formula	symmetry	functional	ΔEf [eV atom⁻¹]	experiment
zincblende beryllium telluride	-	rVV10	-0.32	-
YNiAl	P-62m, no. 189	B3LYP	-0.72	-
filled skutterudite PrFe4P12	-	GGA-PBE	-0.62	-
monoclinic copper(II) fluoride	P21/c, no. 14	GGA-PBEsol	-1.48	formation enthalpy = -542.7 kJ/mol (298 K)